Simulation summary

r2SCAN+U predicts that FeTaMoO₆ [P4₂nm, no. 102] (remark: without LO-TO splitting) has a maximum zone-center phonon frequency (no LO-TO splitting) of 862 cm-1.

HSE06 with spin–orbit coupling predicts that free carriers (electrons) in SrCuTaS₄ [P2₁/m, no. 11] has a thermopower S with 1e+18 carriers/cm³ at 300 K of -644 uV/K, a thermopower S with 1e+19 carriers/cm³ at 300 K of -447 uV/K, a thermopower S with 1e+20 carriers/cm³ at 300 K of -258 uV/K and a thermopower S with 1e+21 carriers/cm³ at 300 K of -106 uV/K.

DFT (r2SCAN) predicts that taaffeite (Mg₃BeAl₈O₁₆) (T/K = 300) has a phononic part of the thermal conductivity of 23 W/mK, an isotopically pure lattice thermal conductivity of 24 W/mK, a lattice thermal conductivity including grain-boundary scattering (100 nm grains) of 12 W/mK, a phonon thermal diffusivity D_ph of 7.9 mm²/s, a volumetric specific heat at constant volume of 2.92 MJ/(m³ K) and a heat-capacity-weighted phonon–phonon linewidth in per cent of frequency of 0.68.

HSE06 with spin–orbit coupling gives free carriers (electrons) in FeB-type TiSi [Pnma, no. 62] a thermopower S with 1e+18 carriers/cm³ at 900 K of -18 uV/K, a thermopower S with 1e+19 carriers/cm³ at 900 K of -18 uV/K, a thermopower S with 1e+20 carriers/cm³ at 900 K of -20 uV/K and a thermopower S with 1e+21 carriers/cm³ at 900 K of -36 uV/K.

r2SCAN with spin–orbit coupling gives beta-K2Te2 [P63/mmc] (remark: The undoped crystal's own electrons and holes change the coefficient by 10 μV/K or more up to 10¹⁹ per cm³ at 900 K, and the second set's often at heavier doping and lower temperature too. Those values hang on the gap, and on giving electrons and holes the same relaxation time. r2SCAN usually makes a gap too narrow. HSE06 gives these bands a gap of 1.19 eV) a 600 K intrinsic carrier concentration of 3.1e+16 per cm³ and a 900 K intrinsic carrier concentration of 7.4e+17 per cm³.

DFT (r2SCAN) predicts that GaV₃O₉ [C2/c, no. 15] has a wavenumber ν̃ of the most intense IR line of 789 cm-1, an integrated intensity of the strongest infrared absorption band of 3304 km/mol, a summed IR intensity ΣI_IR of 17032 km/mol and a highest infrared-active longitudinal optical mode frequency of 1054 cm-1.

r2SCAN+U predicts that Ba₃CoRu₂O₉ [Cmcm, no. 63] has a root-mean-square displacement of barium atoms along a at 298 K of 0.081 angstrom, a square root of the b-axis mean-square displacement of Ba at 298 K of 0.081 angstrom, a square root of the c-axis mean-square displacement (MSD) of Ba at 298 K of 0.089 angstrom, a root-mean-square displacement of cobalt atoms along a at 298 K of 0.070 angstrom, a square root of the b-axis mean-square displacement of Co at 298 K of 0.069 angstrom and a square root of the c-axis mean-square displacement (MSD) of Co at 298 K of 0.071 angstrom.

r2SCAN+rVV10 gives Sb2O2(SO4) [P21212] a heat capacity per unit mass at constant volume and 298 K of 0.424 J g⁻¹ K⁻¹.